{"formula": "InZr₂B₂", "sg": "Cmmm", "xc": "r²SCAN", "modulus of rigidity [GPa]": 81.7, "Young's modulus of elasticity [GPa]": 199, "lateral contraction ratio ν": 0.22, "mass per unit volume [g/cc]": 6.89, "K [GPa]": 104, "A^U": 2.9}
{"formula": "Ga₂ZnPt", "sg": "Cmcm", "xc": "r²SCAN", "compression modulus [GPa]": 109}
{"formula": "In₄CuPtSr₂", "sg": "Amm2", "xc": "r²SCAN", "lightness (L*)": 78, "color coordinate a*": -1, "CIELAB b*": 0.00, "C* (CIELAB color)": 1}
{"formula": "PbZrO₃ (lead zirconate)", "sg": "P2₁/c", "xc": "r²SCAN", "elastic constant C11 [GPa]": 109, "elastic constant C12 [GPa]": 63.9, "elastic constant C13 [GPa]": 75.2, "elastic constant C22 [GPa]": 182, "elastic constant C23 [GPa]": 54.5, "elastic constant C33 [GPa]": 166}
{"formula": "BiVSbO6", "sg": "C2/c", "xc": "r²SCAN+U", "dE_g/dP [meV/GPa]": -16.1, "calculated band gap volume deformation potential [eV]": 2.26, "calculated aV (lowest direct gap) [eV]": 3.03, "logarithmic derivative of the magnetic moment with respect to volume": 0.32, "K [GPa]": 141}
{"formula": "Sn₁₂LaCa₃", "sg": "P4/mmm", "xc": "r²SCAN", "imaginary dielectric function ε2 (interband only) at 0.5 eV": 139, "imaginary dielectric function ε2 (interband only) at 0.75 eV": 115, "imaginary dielectric function ε2 (interband only) at 1 eV": 78, "imaginary dielectric function ε2 (interband only) at 1.25 eV": 50, "imaginary dielectric function ε2 (interband only) at 1.5 eV": 38, "imaginary dielectric function ε2 (interband only) at 2 eV": 19}
{"formula": "Ag6ZnIn", "sg": "R-3", "xc": "r²SCAN", "In-site Vzz [×10²¹ V/m²]": -5.62, "EFG asymmetry parameter η at the In site": 0.00, "In quadrupolar coupling constant CQ (absolute value) [MHz]": 105, "highest zero-field quadrupole resonance frequency of the In nuclei [MHz]": 17.5}
{"formula": "Ag4SF", "sg": "P-1", "xc": "r²SCAN", "E_form [eV/atom]": -0.46}
{"formula": "Ca3W3N5", "sg": "P-1", "xc": "HSE06", "calculated Eg^SOC [eV]": 0.00}
{"formula": "RbNH₂SO₃", "sg": "Pbca", "xc": "r²SCAN", "dNN(N–H) [Å]": 1.02, "dNN(S–O) [Å]": 1.46, "dNN(Rb–O) [Å]": 2.95}
{"formula": "TiSrTlCl₆", "sg": "Cc", "xc": "HSE06", "calculated band gap [eV]": 2.62}
{"formula": "UTl₃Ge₂Te₆", "sg": "C2/m", "xc": "r²SCAN+rVV10", "volume per atom [Å3/atom]": 32.4}
{"formula": "Cu₄YCa₂Ge₄", "sg": "Immm", "xc": "r²SCAN", "ρλ along the worst axis [×10⁻¹⁶ Ω m²]": 25.0}
{"formula": "Tl₅Sm₃", "sg": "Cmcm", "xc": "r²SCAN", "number of electrons in occupied 5d states per Sm atom": 2.1, "samarium 5d band centre (filled states only, Fermi level at zero) [eV]": -1.90, "number of electrons in occupied 6s states per Tl atom": 1.3, "thallium 6s band centre (filled states only, Fermi level at zero) [eV]": -6.59, "number of electrons in occupied 6p states per Tl atom": 2.0, "thallium 6p band centre (filled states only, Fermi level at zero) [eV]": -2.28}
{"formula": "TlLi₂I₂Br", "sg": "P-4m2", "xc": "r²SCAN+rVV10", "I-site Vzz [×10²¹ V/m²]": -8.41, "EFG asymmetry parameter η at the I site": 0.51, "I quadrupolar coupling constant CQ (absolute value) [MHz]": 140, "highest zero-field quadrupole resonance frequency of the I nuclei [MHz]": 40.1, "Br-site Vzz [×10²¹ V/m²]": -2.76, "EFG asymmetry parameter η at the Br site": 0.00}
{"formula": "K3NaH4", "sg": "Cmmm", "xc": "r²SCAN", "number of electrons in occupied 3p states per K atom": 6.0, "DOS-weighted average of E − E_VBM over occupied K 3p states [eV]": -12.84, "number of electrons in occupied 1s states per H atom": 1.6, "DOS-weighted average of E − E_VBM over occupied H 1s states [eV]": -0.43}